Computed values

With r²SCAN+rVV10, we obtain for C12H14Cl2N2Sn in P21/c a chlorine electric field gradient (V_zz) of 10.0 ×10²¹ V/m², a (V_xx − V_yy)/V_zz at the Cl site of 0.24, a Cl quadrupolar coupling constant C_Q (absolute value) of 19.8 MHz and a highest zero-field quadrupole resonance frequency of the Cl nuclei of 9.99 MHz.
Calculations on Sc3Ag4Sn4 in Immm with DFT-r2SCAN yield a silver electric field gradient (V_zz) of -2.54 ×10²¹ V/m² and a (V_xx − V_yy)/V_zz at the Ag site of 0.25.